compound	case	theory	remark	stretched C-I bond length in the TS geometry (bond breaking) [Å]	magnitude of the TS imaginary frequency with the slab atoms held fixed [cm-1]	q_ads(TS), net Bader charge [e]	ΔE_ZPE‡ for the forward reaction [eV]
CH3CH2I* → C2H5* + I* on Ru(0001) at a C2H5 precoverage of 4.9 nm⁻²	1.02 nm² cell	rev-vdW-DF2	the layer has a lower arrangement that the search missed; the program warned about an electronic state; the search may have missed a lower arrangement of the layer	2.88	230	-0.15	-0.06